When Cu2ZnCr8TiS16 (space group P-4m2, No. 115) is calculated with r2SCAN, the density is 3.92 g/cm3, the formation energy ΔE_cp relative to the most competing phases is 8 meV atom⁻¹ and the atomisation energy per atom is 4.21 eV/atom.

When FeZrO4 (space group Pc, No. 7) is calculated with r²SCAN+U, the density is 5.41 g/cm3.

We ran r²SCAN+rVV10 on Co2NbN2 (space group C2/m, No. 12) and found that its density is 7.66 g/cm3, its formation energy ΔE_cp relative to the most competing phases is 327 meV atom⁻¹, its atomisation energy per atom is 5.55 eV/atom and its DOS at the Fermi level is 0.32 per eV per atom.

We ran r²SCAN+rVV10 on Bi2ZnZrO6 (space group Cc, No. 9) and found that its density is 8.16 g/cm3, its formation energy ΔE_cp relative to the most competing phases is 53 meV atom⁻¹ and its atomisation energy per atom is 5.08 eV/atom.

We ran optB86b-vdW on Mo4Sb2Te11 (space group R3, No. 146) and found that its density is 6.62 g/cm3 and its formation energy ΔE_cp relative to the most competing phases is 72 meV atom⁻¹.

When ScIn3O3 (space group R3, No. 146) is calculated with r2SCAN, the density is 6.12 g/cm3, the formation energy ΔE_cp relative to the most competing phases is 56 meV atom⁻¹, the atomisation energy per atom is 4.81 eV/atom and the DOS at the Fermi level is 0.14 per eV per atom.

When Ba2CuZrN3 (space group P-1, No. 2) is calculated with r2SCAN, the density is 5.51 g/cm3, the formation energy ΔE_cp relative to the most competing phases is 222 meV atom⁻¹ and the atomisation energy per atom is 4.87 eV/atom.

We ran r²SCAN+rVV10 on Mg3O2S (space group P3, No. 143) and found that its density is 3.10 g/cm3, its formation energy ΔE_cp relative to the most competing phases is 115 meV atom⁻¹ and its atomisation energy per atom is 4.84 eV/atom.